First-principles data

NaF₂ (sodium fluoride) in C2/m, No. 12 / r²SCAN+rVV10 / energy of formation -2.0 eV per atom
ZnCoMnO₃ (zinc cobalt manganese oxide) in Cc, No. 9 / r²SCAN+U / computed least direct gap 1.31 eV
KCr4O8 in I4/m / GGA-PBEsol / largest atomic moment 1.83 μB / magnetisation 0.76 T / size of the spin polarisation at Fermi level 100 % / lead of parallel spins over the best other order 15 meV per magnetic atom [experimental value: saturation moment per atom 0.68 μB]
intermetallic Sc₂RhPb in Fm3̄m, No. 225 / GGA-PBEsol / net moment 0.0 μB per atom